near-interfacial V_O in an amorphous SiO2/InGaZnO4 bilayer, both layers amorphous, mixed Ga/In/Zn coordination (1/1/1), 3.1 Å inside a-InGaZnO4 from interface 2
functional: hybrid DFT (HSE06)
remark: one site in one model; a metastable level; the glass itself may hold the carrier; this method missed its lab check
(+1/0) charge transition level above the VBM of amorphous InGaZnO4: 2.26 eV
separation between the amorphous InGaZnO4 conduction-band edge and the +1/0 trap level, EC − Et: 0.36 eV
(+1/0) charge transition level above the VBM of amorphous SiO2: 3.43 eV
separation between the amorphous SiO2 conduction-band edge and the +1/0 trap level, EC − Et: 4.04 eV

Cu_Ga-H complex near the a-Al2O3/a-InGaZnO4 interface, depth in a-InGaZnO4 = 1.9 Å, relative to interface 1
functional: DFT (r2SCAN)
remark: one site in one model; a metastable level in HSE06; the glass itself may hold the carrier; includes a wider rearrangement of the stack; its depth differs with its charge; the same calculation in HSE06 missed its lab check
(+3/+2) charge transition level above the VBM of amorphous InGaZnO4: 0.61 eV